Lu2Pt (space group Pnma) by r2SCAN => calculated bandgap 0.0 eV
ZrIn3 (space group I4/mmm) by r²SCAN+rVV10 => formation energy from the elements -0.4 eV per atom
CsPaO3 (space group C2/m) by r²SCAN+rVV10 => magnetization M 0.0 μ_B/atom
rock-salt BaS (space group Fm-3m) by r2SCAN => formation energy from the elements -2.4 eV per atom [expt.: formation enthalpy -460 kJ/mol (298 K)]
MgAlCH (space group P3m1) by r2SCAN => calculated minimum vertical gap between the valence and conduction bands 2.79 eV
Ba2Rh9B6 (space group P6/mmm) by PBE => magnetization M 0.0 μ_B/atom
GaP:Cd ([Cd] = 8×10¹⁶ cm⁻³, ε = +0.5%) by VASP (r²SCAN) (remark: the next with an even envelope) => energy difference between the ground state and the next level 29.0 meV
Si: silicon with 3 Si removed, in charge state −1, structure 445951 by our DFT code (PBEsol) => relative energy (starting structure = 0) -0.26 eV
GdHTe (space group P-6m2) by r2SCAN => elongation of the Wulff shape 1.03, ECS flatness 1, weighted surface energy of the Wulff shape 0.79 J m-2, formation energy of a 5-nanometer particle -1.206 eV per atom, Wulff shape sphericity Ψ 0.93, area fraction of {0001} facets in the Wulff shape 1 %
SnS with a SnSe content of 30% and sodium doping of 10^20 cm⁻³, for a growth temperature of 700 °C and an anion share of 1 by our DFT code (r²SCAN) => log10 of the free hole concentration p in cm⁻³ 20.45, log10(compensating charge concentration [cm^-3]) 15.78
CaZnSi (space group P-6m2) by r2SCAN => ρ_calc 3.48 g/cm3, signed distance to the hull of all other phases (positive above) 15 meV/atom, cohesive energy E_c 3.26 eV per atom, DOS at the Fermi level 0.29 per eV per atom
TlGeIO6 (space group P312) by HSE06 => calculated bandgap 3.0 eV